r2SCAN meta-GGA predicts that Ta$_{2}$Mg$_{2}$O$_{7}$ (C2/m) (remark: without LO-TO splitting) has a highest phonon wavenumber at q = 0 (without LO–TO splitting) of 965 cm⁻¹.

GGA-PBEsol predicts that PtGeTe (Pca2$_{1}$) (remark: without LO-TO splitting) has a highest phonon wavenumber at q = 0 (without LO–TO splitting) of 236 cm⁻¹.

PET-OMat-S (machine-learned potential) predicts that PtSrP$_{6}$ (C2/m) (remark: without LO-TO splitting) has a highest phonon wavenumber at q = 0 (without LO–TO splitting) of 462 cm⁻¹.

PET-OMat-S (machine-learned potential) predicts that Rh$_{2}$MoTaTi$_{2}$ (P4mm) (remark: without LO-TO splitting) has a highest phonon wavenumber at q = 0 (without LO–TO splitting) of 244 cm⁻¹.

EAM (force field) predicts that TaZr$_{5}$ (P$\bar{6}$2m) (remark: without LO-TO splitting) has a highest phonon wavenumber at q = 0 (without LO–TO splitting) of 198 cm⁻¹.

GGA-PBEsol gives GaAg$_{7}$ (Pmmm) (remark: without LO-TO splitting) a highest phonon wavenumber at q = 0 (without LO–TO splitting) of 185 cm⁻¹.

PET-OMat-S (machine-learned potential) predicts that a sheet of PuI3 (remark: without LO-TO splitting) has a highest phonon wavenumber at q = 0 (without LO–TO splitting) of 125 cm⁻¹.

PET-OMAD-S (machine-learned potential) gives Al$_{5}$N$_{3}$PBi (R3m) (remark: without LO-TO splitting) a highest phonon wavenumber at q = 0 (without LO–TO splitting) of 757 cm⁻¹.